At the rev-vdW-DF2 level, MoO2 adsorbed on Mo(110) (remark: this method missed its lab check on binding energies; some starts fell apart, so it may be short-lived) shows a harmonic Gibbs free energy of adsorption at 10 Pa and 200 °C of -4.90 eV, a harmonic Gibbs free energy of adsorption at 10 Pa and 300 °C of -4.61 eV and a harmonic Gibbs free energy of adsorption at 10 Pa and 400 °C of -4.32 eV.
At the RPBE//rev-vdW-DF2 level, atomic iodine on the aluminum-terminated (110) face of γ-TiAl (remark: the same calculation in rev-vdW-DF2 missed its lab check on binding energies) shows a harmonic Gibbs free energy of adsorption at 10 Pa and 200 °C of -1.21 eV, a harmonic Gibbs free energy of adsorption at 10 Pa and 300 °C of -1.01 eV and a harmonic Gibbs free energy of adsorption at 10 Pa and 400 °C of -0.81 eV.
At the r2SCAN+rVV10//rev-vdW-DF2 level, H2O adsorbed on Si-terminated CoSi2(111) (remark: the same calculation in rev-vdW-DF2 missed its lab check on binding energies) shows a harmonic Gibbs free energy of adsorption at 10 Pa and 200 °C of 0.61 eV, a harmonic Gibbs free energy of adsorption at 10 Pa and 300 °C of 0.82 eV and a harmonic Gibbs free energy of adsorption at 10 Pa and 400 °C of 1.03 eV.
At the r2SCAN+rVV10//rev-vdW-DF2 level, adsorbed SiH₃CH₃ on the Si-terminated (011) facet of IrSi (axes chosen so that b < a < c) (remark: the same calculation in rev-vdW-DF2 missed its lab check on binding energies) shows a harmonic Gibbs free energy of adsorption at 10 Pa and 200 °C of 0.59 eV, a harmonic Gibbs free energy of adsorption at 10 Pa and 300 °C of 0.81 eV and a harmonic Gibbs free energy of adsorption at 10 Pa and 400 °C of 1.02 eV.
At the optB88-vdW//rev-vdW-DF2 level, HN(CH₃)₂/Ir(111) (remark: the same calculation in rev-vdW-DF2 missed its lab check on binding energies) shows a harmonic Gibbs free energy of adsorption at 10 Pa and 200 °C of -0.23 eV, a harmonic Gibbs free energy of adsorption at 10 Pa and 300 °C of 0.03 eV and a harmonic Gibbs free energy of adsorption at 10 Pa and 400 °C of 0.29 eV.
According to r2SCAN+rVV10//rev-vdW-DF2, PH3 adsorbed on Al/Ni-terminated NiAl(110) (remark: the same calculation in rev-vdW-DF2 missed its lab check on binding energies) has a harmonic Gibbs free energy of adsorption at 10 Pa and 200 °C of 0.03 eV, a harmonic Gibbs free energy of adsorption at 10 Pa and 300 °C of 0.26 eV and a harmonic Gibbs free energy of adsorption at 10 Pa and 400 °C of 0.48 eV.
At the optB88-vdW//rev-vdW-DF2 level, Al(CH₃)Cl₂ adsorbed on the Al-terminated Al₃Ti(110) surface (remark: the same calculation in rev-vdW-DF2 missed its lab check on binding energies) shows a harmonic Gibbs free energy of adsorption at 10 Pa and 200 °C of -0.46 eV, a harmonic Gibbs free energy of adsorption at 10 Pa and 300 °C of -0.20 eV and a harmonic Gibbs free energy of adsorption at 10 Pa and 400 °C of 0.05 eV.
According to rev-vdW-DF2, WOF on Si-terminated tetragonal WSi₂(112) (remark: this method missed its lab check on binding energies) has a harmonic Gibbs free energy of adsorption at 10 Pa and 200 °C of -4.45 eV, a harmonic Gibbs free energy of adsorption at 10 Pa and 300 °C of -4.15 eV and a harmonic Gibbs free energy of adsorption at 10 Pa and 400 °C of -3.86 eV.
According to r2SCAN+rVV10//rev-vdW-DF2, MoBr₃ on Si-terminated tetragonal MoSi₂(112) (remark: the same calculation in rev-vdW-DF2 missed its lab check on binding energies) has a harmonic Gibbs free energy of adsorption at 10 Pa and 200 °C of -3.59 eV, a harmonic Gibbs free energy of adsorption at 10 Pa and 300 °C of -3.29 eV and a harmonic Gibbs free energy of adsorption at 10 Pa and 400 °C of -3.00 eV.
At the RPBE//rev-vdW-DF2 level, adsorbed SiH₃Cl on the Ru/Si-terminated (110) surface of CsCl-type RuSi (remark: the same calculation in rev-vdW-DF2 missed its lab check on binding energies; some starts fell apart, so it may be short-lived) shows a harmonic Gibbs free energy of adsorption at 10 Pa and 200 °C of 0.27 eV, a harmonic Gibbs free energy of adsorption at 10 Pa and 300 °C of 0.52 eV and a harmonic Gibbs free energy of adsorption at 10 Pa and 400 °C of 0.77 eV.
According to RPBE//rev-vdW-DF2, SiHF₃ on the Si/Ti-terminated (0001) surface of Ti₅Si₃ (remark: the same calculation in rev-vdW-DF2 missed its lab check on binding energies; the program warned about an electronic state) has a harmonic Gibbs free energy of adsorption at 10 Pa and 200 °C of 0.23 eV, a harmonic Gibbs free energy of adsorption at 10 Pa and 300 °C of 0.50 eV and a harmonic Gibbs free energy of adsorption at 10 Pa and 400 °C of 0.75 eV.
At the optB88-vdW//rev-vdW-DF2 level, RuO₂/Ru(0001) (remark: the same calculation in rev-vdW-DF2 missed its lab check on binding energies) shows a harmonic Gibbs free energy of adsorption at 10 Pa and 200 °C of -3.56 eV, a harmonic Gibbs free energy of adsorption at 10 Pa and 300 °C of -3.28 eV and a harmonic Gibbs free energy of adsorption at 10 Pa and 400 °C of -3.00 eV.
At the r2SCAN+rVV10//rev-vdW-DF2 level, adsorbed cyclo[C(CHCH₃)CHCHCHCH] on the Si-terminated NiSi₂(111) surface (remark: the same calculation in rev-vdW-DF2 missed its lab check on binding energies) shows a harmonic Gibbs free energy of adsorption at 10 Pa and 200 °C of -0.98 eV, a harmonic Gibbs free energy of adsorption at 10 Pa and 300 °C of -0.68 eV and a harmonic Gibbs free energy of adsorption at 10 Pa and 400 °C of -0.38 eV.
According to optB88-vdW//rev-vdW-DF2, SiCl₃F adspecies on the Si termination of C54 TiSi₂(111) (remark: the same calculation in rev-vdW-DF2 missed its lab check on binding energies) has a harmonic Gibbs free energy of adsorption at 10 Pa and 200 °C of 0.73 eV, a harmonic Gibbs free energy of adsorption at 10 Pa and 300 °C of 0.97 eV and a harmonic Gibbs free energy of adsorption at 10 Pa and 400 °C of 1.21 eV.
At the RPBE//rev-vdW-DF2 level, Al(N(CH₃)₂)Cl₂ adsorbed at the Al/Ir-terminated (110) face of IrAl (remark: the same calculation in rev-vdW-DF2 missed its lab check on binding energies) shows a harmonic Gibbs free energy of adsorption at 10 Pa and 200 °C of 0.26 eV, a harmonic Gibbs free energy of adsorption at 10 Pa and 300 °C of 0.55 eV and a harmonic Gibbs free energy of adsorption at 10 Pa and 400 °C of 0.83 eV.
According to r2SCAN+rVV10//rev-vdW-DF2, AlH(CH₃)F on the Al/Rh-terminated (110) surface of RhAl (remark: the same calculation in rev-vdW-DF2 missed its lab check on binding energies) has a harmonic Gibbs free energy of adsorption at 10 Pa and 200 °C of -1.76 eV, a harmonic Gibbs free energy of adsorption at 10 Pa and 300 °C of -1.49 eV and a harmonic Gibbs free energy of adsorption at 10 Pa and 400 °C of -1.23 eV.
At the r2SCAN+rVV10//rev-vdW-DF2 level, Sc(N(CH3)2)3 adsorbed on Al/Sc-terminated Al3Sc(111) (remark: the same calculation in rev-vdW-DF2 missed its lab check on binding energies) shows a harmonic Gibbs free energy of adsorption at 10 Pa and 200 °C of -1.34 eV, a harmonic Gibbs free energy of adsorption at 10 Pa and 300 °C of -1.01 eV and a harmonic Gibbs free energy of adsorption at 10 Pa and 400 °C of -0.69 eV.
According to r2SCAN+rVV10//rev-vdW-DF2, C₂H₄ adsorbed on the Si-terminated TaSi₂(101̄2) surface (remark: the same calculation in rev-vdW-DF2 missed its lab check on binding energies) has a harmonic Gibbs free energy of adsorption at 10 Pa and 200 °C of -0.02 eV, a harmonic Gibbs free energy of adsorption at 10 Pa and 300 °C of 0.25 eV and a harmonic Gibbs free energy of adsorption at 10 Pa and 400 °C of 0.51 eV.
At the r2SCAN+rVV10//rev-vdW-DF2 level, CoI₂/Co(0001) (remark: the same calculation in rev-vdW-DF2 missed its lab check on binding energies) shows a harmonic Gibbs free energy of adsorption at 10 Pa and 200 °C of -2.79 eV, a harmonic Gibbs free energy of adsorption at 10 Pa and 300 °C of -2.52 eV and a harmonic Gibbs free energy of adsorption at 10 Pa and 400 °C of -2.25 eV.
At the optB88-vdW//rev-vdW-DF2 level, Al(CH3CH(CH2)CH3)F2 adsorbed on Al/Co-terminated CoAl(110) (remark: the same calculation in rev-vdW-DF2 missed its lab check on binding energies) shows a harmonic Gibbs free energy of adsorption at 10 Pa and 200 °C of -0.62 eV, a harmonic Gibbs free energy of adsorption at 10 Pa and 300 °C of -0.33 eV and a harmonic Gibbs free energy of adsorption at 10 Pa and 400 °C of -0.04 eV.
According to optB88-vdW//rev-vdW-DF2, AlBrCl₂ adsorbed on the Al-terminated Al₃Ta(110) surface (remark: the same calculation in rev-vdW-DF2 missed its lab check on binding energies) has a harmonic Gibbs free energy of adsorption at 10 Pa and 200 °C of -1.02 eV, a harmonic Gibbs free energy of adsorption at 10 Pa and 300 °C of -0.75 eV and a harmonic Gibbs free energy of adsorption at 10 Pa and 400 °C of -0.49 eV.
According to r2SCAN+rVV10//rev-vdW-DF2, O2 adsorbed on W(110) (remark: the same calculation in rev-vdW-DF2 missed its lab check on binding energies; some starts fell apart, so it may be short-lived) has a harmonic Gibbs free energy of adsorption at 10 Pa and 200 °C of -0.26 eV, a harmonic Gibbs free energy of adsorption at 10 Pa and 300 °C of -0.03 eV and a harmonic Gibbs free energy of adsorption at 10 Pa and 400 °C of 0.19 eV.
According to r2SCAN+rVV10//rev-vdW-DF2, SiHF₃ on Si-terminated RhSi(011) in the MnP structure, indexed with b < a < c (remark: the same calculation in rev-vdW-DF2 missed its lab check on binding energies) has a harmonic Gibbs free energy of adsorption at 10 Pa and 200 °C of 0.78 eV, a harmonic Gibbs free energy of adsorption at 10 Pa and 300 °C of 1.00 eV and a harmonic Gibbs free energy of adsorption at 10 Pa and 400 °C of 1.21 eV.
At the rev-vdW-DF2 level, AlH₂(Me-amd) adsorbed on the Rh(111) surface (Me-amd: N,N'-dimethylacetamidinate) (remark: this method missed its lab check on binding energies; a bond is so stretched that an adsorbate may be little more than its pieces; some starts fell apart, so it may be short-lived) shows a harmonic Gibbs free energy of adsorption at 10 Pa and 200 °C of -2.37 eV, a harmonic Gibbs free energy of adsorption at 10 Pa and 300 °C of -2.12 eV and a harmonic Gibbs free energy of adsorption at 10 Pa and 400 °C of -1.86 eV.